Computed values

r²SCAN predicts that Br hopping between interstitial positions in Ni2Al3 (P-3m1) (minimum-energy state with Br replacing and expelling an Ni atom, at the highest saddle for diffusion within the (001) plane, 8 Al and 5 Ni around Br) has a vibrational quantum of Br for the lower of two modes orthogonal to the reaction coordinate (rigid host) of 15 meV and a higher Br vibrational frequency ħω normal to the jump path in a rigid host lattice of 19 meV.